the reactant complex of the gas-phase abstraction Co(acac)2 + H → Co(CH3C(O)CHC(CH2)O)(acac) + H2, quintet; acac: acetylacetonate by ωB97M-V//ωB97X-D3(BJ) (remark: not checked against measurements) → enthalpy at 298 K with respect to the infinitely separated reactants 0.9 kJ/mol
the reactant complex of the gas-phase silylation CuI + SiH4 → Cu(SiH3) + HI, singlet by PBE0-D3(BJ)//ωB97X-D3(BJ) (remark: not checked against measurements) → enthalpy at 298 K with respect to the infinitely separated reactants -82.4 kJ/mol
prereaction complex for the ligand exchange Co(CH$_2$CHCH$_2$)(CO)$_3$(g) + Zn(C$_2$H$_5$)$_2$(g) → Co(C$_2$H$_5$)(CO)$_3$(g) + Zn(CH$_2$CHCH$_2$)(C$_2$H$_5$)(g), singlet by r²SCAN-D4//ωB97X-D3(BJ) (remark: not checked against measurements) → enthalpy at 298 K with respect to the infinitely separated reactants 19.4 kJ/mol
the reactant complex of the gas-phase addition WOCl4 + CH3OH → W(CH3O)(OH)Cl4, singlet by r²SCAN-D4//ωB97X-D3(BJ) (remark: not checked against measurements) → enthalpy at 298 K with respect to the infinitely separated reactants -69.4 kJ/mol
the reactant complex of the gas-phase protolysis AlF3 + CH3OH → Al(CH3O)F2 + HF, singlet by ωB97M-V//ωB97X-D3(BJ) (remark: not checked against measurements) → enthalpy at 298 K with respect to the infinitely separated reactants -140.6 kJ/mol
complex formed between IrH(CO)$_4$ and CH$_3$ prior to the gas-phase abstraction yielding Ir(CO)$_4$ and CH$_4$, doublet by r²SCAN-D4//ωB97X-D3(BJ) (remark: not checked against measurements; strong spin-orbit coupling is left out) → enthalpy at 298 K with respect to the infinitely separated reactants -0.7 kJ/mol
entrance-channel complex of the gas-phase MoOF$_4$ + NH$_3$ → Mo(NH$_2$)(OH)F$_4$ addition, singlet by PW6B95-D3(BJ)//ωB97X-D3(BJ) (remark: not checked against measurements) → enthalpy at 298 K with respect to the infinitely separated reactants -52.9 kJ/mol
an intermediate of the gas-phase ligand exchange AlF3 + AlI3 → AlF2I + AlFI2, singlet, with both the old and the new bonds by r²SCAN-D4//ωB97X-D3(BJ) (remark: not checked against measurements) → enthalpy at 298 K with respect to the infinitely separated reactants -154.3 kJ/mol
the reactant complex of the gas-phase protolysis RhCl3 + CH3OH → Rh(CH3O)Cl2 + HCl, singlet by PW6B95-D3(BJ)//ωB97X-D3(BJ) (remark: not checked against measurements; a ground state's spin is unsure) → enthalpy at 298 K with respect to the infinitely separated reactants -98.5 kJ/mol
gas-phase adduct of TaF$_5$ with HCl preceding protonolysis to TaClF$_4$ and HF, singlet by PW6B95-D3(BJ)//ωB97X-D3(BJ) (remark: not checked against measurements) → enthalpy at 298 K with respect to the infinitely separated reactants -24.3 kJ/mol
intermediate in the gas-phase ligand metathesis SiCl$_4$ + AlH$_3$ → SiHCl$_3$ + AlH$_2$Cl, singlet, with both the old and the new bonds by PBE0-D3(BJ)//ωB97X-D3(BJ) (remark: not checked against measurements) → enthalpy at 298 K with respect to the infinitely separated reactants -7.0 kJ/mol
pre-reactive complex of the abstraction NiCl$_2$ + H → NiCl + HCl in the gas phase, doublet by r²SCAN-D4//ωB97X-D3(BJ) (remark: not checked against measurements) → enthalpy at 298 K with respect to the infinitely separated reactants -169.0 kJ/mol
reactant complex of the gas-phase oxidative addition MoCp2 + Si2H6 → Mo(SiH3)2Cp2, triplet by ωB97M-V//ωB97X-D3(BJ) (remark: not checked against measurements) → enthalpy at 298 K with respect to the infinitely separated reactants -13.1 kJ/mol
product complex of the gas-phase oxygen transfer Rh(acac) + N2O → RhO(acac) + N2, triplet; acac: acetylacetonate by PW6B95-D3(BJ)//ωB97X-D3(BJ) (remark: not checked against measurements; a ground state's spin is unsure) → enthalpy at 298 K with respect to the infinitely separated reactants -266.7 kJ/mol
reactant-complex minimum on the gas-phase potential energy surface for the oxidative addition RhCl(CO)$_2$ + CH$_3$OH → RhH(CH$_3$O)Cl(CO)$_2$, singlet by r²SCAN-D4//ωB97X-D3(BJ) (remark: not checked against measurements) → enthalpy at 298 K with respect to the infinitely separated reactants -120.3 kJ/mol
the reactant complex of the gas-phase insertion Nb(CH3)3Cl2 + SiH2 → Nb(SiH2Cl)(CH3)3Cl, singlet by r²SCAN-D4//ωB97X-D3(BJ) (remark: not checked against measurements) → enthalpy at 298 K with respect to the infinitely separated reactants -106.4 kJ/mol
the product complex of the gas-phase silylation Al(CH3)2Cl + SiH4 → Al(SiH3)(CH3)2 + HCl, singlet by PW6B95-D3(BJ)//ωB97X-D3(BJ) (remark: not checked against measurements) → enthalpy at 298 K with respect to the infinitely separated reactants 142.6 kJ/mol
gas-phase adduct of TaBr$_5$ with HCOOH preceding protonolysis to Ta(HCOO)Br$_4$ and HBr, singlet by r²SCAN-D4//ωB97X-D3(BJ) (remark: not checked against measurements) → enthalpy at 298 K with respect to the infinitely separated reactants -80.8 kJ/mol
reactant-side complex (gas-phase oxidative addition, IrCl3 + NH3 → IrH(NH2)Cl3), S = 1 by ωB97M-V//ωB97X-D3(BJ) (remark: not checked against measurements; strong spin-orbit coupling is left out) → enthalpy at 298 K with respect to the infinitely separated reactants -175.2 kJ/mol
reactant complex of the gas-phase reaction Hf(CH3)2Cp2 + HOSiH2OSiH2OH → Hf(OSiH2OSiH2OH)(CH3)2Cp + CpH, singlet; second reactant: a molecular model of a pair of neighbouring silanols; surface modeled: silica by r²SCAN-D4//ωB97X-D3(BJ) (remark: not checked against measurements) → enthalpy at 298 K with respect to the infinitely separated reactants -27.8 kJ/mol
intermediate of the gas-phase ligand exchange Ir(acac)(cod) + Si2H6 → IrH(cod) + CH3C(O)CHC(CH3)OSiH2SiH3, singlet, whose only reacting bonds are the old Ir-O and the new Ir-H; acac: acetylacetonate, cod: 1,5-cyclooctadiene by ωB97M-V//ωB97X-D3(BJ) (remark: not checked against measurements) → enthalpy at 298 K with respect to the infinitely separated reactants -57.9 kJ/mol
product complex of the gas-phase protolysis RuCp2 + HCOOH → Ru(HCOO)Cp + CpH, singlet by PW6B95-D3(BJ)//ωB97X-D3(BJ) (remark: not checked against measurements) → enthalpy at 298 K with respect to the infinitely separated reactants 102.2 kJ/mol
product complex for the gas-phase ligand-exchange reaction WOF$_4$ + SiH$_2$Cl$_2$ → WOClF$_3$ + SiH$_2$ClF, singlet by r²SCAN-D4//ωB97X-D3(BJ) (remark: not checked against measurements) → enthalpy at 298 K with respect to the infinitely separated reactants -52.0 kJ/mol
the product complex of the gas-phase ligand exchange Ru(Me-amd)2(CO)2 + Si2H6 → RuH(Me-amd)(CO)2 + CH3NC(CH3)N(CH3)SiH2SiH3, singlet; Me-amd: N,N'-dimethylacetamidinate by PW6B95-D3(BJ)//ωB97X-D3(BJ) (remark: not checked against measurements) → enthalpy at 298 K with respect to the infinitely separated reactants -70.0 kJ/mol
reactant complex of the gas-phase reaction Si(CH3)2(N(CH3)2)2 + HOSiH2OSiH2OH → Si(CH3)2(N(CH3)2)(OSiH2OSiH2OH) + HN(CH3)2, singlet; path: proton relay through the neighboring OH; second reactant: a molecular model of a pair of neighbouring silanols; surface modeled: silica by ωB97M-V//ωB97X-D3(BJ) (remark: not checked against measurements) → enthalpy at 298 K with respect to the infinitely separated reactants -61.1 kJ/mol
reactant complex of the gas-phase abstraction Hf(N(CH3)2)4 + H → Hf(CH3NCH2)(N(CH3)2)3 + H2, doublet by PBE0-D3(BJ)//ωB97X-D3(BJ) (remark: not checked against measurements) → enthalpy at 298 K with respect to the infinitely separated reactants -39.1 kJ/mol
gas-phase adduct of WOCl$_4$ with N$_2$H$_4$ preceding protonolysis to WO(NH$_2$NH)Cl$_3$ and HCl, singlet by PW6B95-D3(BJ)//ωB97X-D3(BJ) (remark: not checked against measurements) → enthalpy at 298 K with respect to the infinitely separated reactants -96.0 kJ/mol
reactant complex of the gas-phase ligand exchange SiHCl3 + Al(N(CH3)2)3 → SiHCl2N(CH3)2 + Al(N(CH3)2)2Cl, singlet by PBE0-D3(BJ)//ωB97X-D3(BJ) (remark: not checked against measurements) → enthalpy at 298 K with respect to the infinitely separated reactants -42.1 kJ/mol
intermediate in the gas-phase ligand metathesis HfCl$_4$ + SiH$_2$Cl$_2$ → HfHCl$_3$ + SiHCl$_3$, singlet, with both the old and the new bonds by PW6B95-D3(BJ)//ωB97X-D3(BJ) (remark: not checked against measurements) → enthalpy at 298 K with respect to the infinitely separated reactants 79.8 kJ/mol
reactant complex of the gas-phase reaction Ru(chd)(CO)2 + Si(OH)3(Si(OH)3) → Ru(Si(OH)3)2(chd)(CO)2, singlet; second reactant: a molecular model of an oxygen vacancy, which is an Si-Si bond; surface modeled: silica; chd: 1,3-cyclohexadiene by r²SCAN-D4//ωB97X-D3(BJ) (remark: not checked against measurements) → enthalpy at 298 K with respect to the infinitely separated reactants -76.9 kJ/mol
product complex of the gas-phase reaction Hf(CH3)2Cp2 + Si(O)(OSiH3)3 → Hf(CH2)(CH3)Cp2 + Si(OH)(OSiH3)3, doublet; second reactant: a molecular model of a non-bridging oxygen, which is an Si-O radical; surface modeled: silica by r²SCAN-D4//ωB97X-D3(BJ) (remark: not checked against measurements) → enthalpy at 298 K with respect to the infinitely separated reactants -138.8 kJ/mol
the reactant complex of the gas-phase ligand exchange TaF5 + SiH3N(CH3)2 → Ta(N(CH3)2)F4 + SiH3F, singlet by PBE0-D3(BJ)//ωB97X-D3(BJ) (remark: not checked against measurements) → enthalpy at 298 K with respect to the infinitely separated reactants -110.5 kJ/mol